AgIBr2 (C2/m), (100) surface, 3.7 Å film; DFT (PBEsol); surface energy per unit area: 0.10 J/m2
monoclinic NaSbS2 (C2/c), (001) surface, 11.3 Å film; PET-OMAD-S+D3(BJ) (machine-learned potential); surface energy per unit area: 0.53 J/m2
Na$_{2}$CrF$_{4}$ (010) (P2$_{1}$/c), t$_{film}$ = 18.7 Å; vdW-DF-C09 (remark: doubtful: it includes the strain energy of another functional's geometry); surface energy per unit area: 0.60 J/m2
SrAu2AgZn2 (P-3m1), (10-10) surface, 7.7 Å film; DFT-LDA (remark: doubtful: it includes the strain energy of another functional's geometry); surface energy per unit area: 1.21 J/m2
NbRhAs2 (Pnma), (100) surface, 8.5 Å film; hybrid DFT (HSE06) (remark: doubtful: it includes the strain energy of another functional's geometry); surface energy per unit area: 1.78 J/m2
β-MoGe$_{2}$ (100), t$_{film}$ = 8.2 Å; DFT (PBEsol); surface energy per unit area: 2.20 J/m2
ordered PbS$_{0.5}$Se$_{0.5}$ (101) (I4$_{1}$/amd), t$_{film}$ = 10.7 Å; PET-OMat-S (machine-learned potential); surface energy per unit area: 0.20 J/m2
Ti$_{2}$TaMo$_{2}$ (0001) (R$\bar{3}$m), t$_{film}$ = 9.2 Å; EAM (force field); surface energy per unit area: 1.71 J/m2
Mg5Pt3 (I4/mcm), (101) surface, 11.7 Å film; PET-OMat-S (machine-learned potential); surface energy per unit area: 1.01 J/m2
LaYS2 (R-3m), (11-20) surface, 3.9 Å film; hybrid DFT (HSE06) (remark: doubtful: it includes the strain energy of another functional's geometry); surface energy per unit area: 1.06 J/m2
Cr$_{2}$Rh$_{2}$C (10$\bar{1}$1) (R$\bar{3}$m), t$_{film}$ = 7.0 Å; MACE-MPA-0 (machine-learned potential); surface energy per unit area: 2.13 J/m2
TiNb2Ge6 (C222), (001) surface, 20.3 Å film; HISS (remark: doubtful: it includes the strain energy of another functional's geometry); surface energy per unit area: 2.26 J/m2
Y$_{3}$Ge$_{2}$ (101) (P4/mbm), t$_{film}$ = 7.3 Å; AM05 (remark: doubtful: it includes the strain energy of another functional's geometry); surface energy per unit area: 1.55 J/m2
Rb$_{2}$TaF$_{2}$Br$_{4}$ (110) (C2/m), t$_{film}$ = 11.9 Å; vdW-DF2 (remark: doubtful: it includes the strain energy of another functional's geometry); surface energy per unit area: 0.17 J/m2
Cu$_{2}$Ge$_{3}$O$_{8}$ (110) (C2/m), t$_{film}$ = 9.7 Å; hybrid DFT (HSE06) (remark: not the ground state); surface energy per unit area: 1.03 J/m2
MgBe$_{2}$Te$_{3}$ (010) (Cc), t$_{film}$ = 6.3 Å; mBEEF (remark: doubtful: it includes the strain energy of another functional's geometry); surface energy per unit area: 0.40 J/m2